amorphous InGaZnO4, Ga atom (bonded to 5 O; 2.34 Å from the defect) at an O vacancy holding two H (charge +2; as one H on metal and a hydroxyl; the missing O was bonded to 2 In, 1 Ga and 1 Zn; nearest metals In at 2.0 Å, Zn at 2.1 Å, Ga at 2.3 Å, In at 2.8 Å and Zn at 3.2 Å) by HSE06 on r2SCAN geometries (remark: such values missed their lab check; a learned potential made the glass) -> NQCC C_Q for Ga-71 -12.7 MHz